Sn₃InSb [No. 74] by r²SCAN+rVV10 -> magnetic moment 0.00 μB/atom
Ca₂OTe [No. 63] by r²SCAN -> magnetic moment 0.00 μB/atom
LaIBr₂ [No. 11] by r²SCAN+rVV10 -> magnetic moment 0.00 μB/atom
ScAs₃S₆ [No. 166] by r²SCAN+rVV10 -> magnetic moment 0.00 μB/atom